DFT results

formula & case & functional & remark & result \\
\hline
MoCl5* → MoCl4* + Cl* on Mo(110) precovered with 10.7 H/nm² & cell cross-section 1.12 nm^2 & r²SCAN+rVV10//rev-vdW-DF2 & the same calculation in rev-vdW-DF2 missed its lab check on clean surfaces' barriers; the layer rearranges into a higher form than its reference, and a lower one may exist; an adsorbed state may be short-lived; it may split as it lands; a ligand has nearly left the adsorbed molecule; the saddle has no imaginary mode on a rigid slab & energy barrier for the surface reaction from the adsorbed initial state 0.03 eV \\
reaction Ru(EtCp)2* → Ru(cyclo[C(CHCH3)CHCHCHCH])(EtCp)* + H* on Ru(0001) precovered with 5.0 H per nm² & cell cross-section 1.59 nm^2 & optB88-vdW//rev-vdW-DF2 & the same calculation in rev-vdW-DF2 missed its lab check on clean surfaces' barriers; the search may have missed a lower arrangement of the layer & energy barrier for the surface reaction from the adsorbed initial state 0.61 eV; ΔE_a,app (covered − clean), with gas-phase reference states 0.09 eV \\
reaction RhCp(CO)2* → Rh(cyclo[CCHCHCHCH])(CO)2* + H* on Rh(111) precovered with 5.7 CO per nm² & cell cross-section 1.57 nm^2 & optB88-vdW//rev-vdW-DF2 & the same calculation in rev-vdW-DF2 missed its lab check on clean surfaces' barriers; the barrier may be too high, as the path starts above the reactants' lowest state & energy barrier for the surface reaction from the adsorbed initial state 1.01 eV; transition-state energy relative to the separately adsorbed products 1.35 eV; apparent activation energy relative to the gas-phase reactant -2.46 eV \\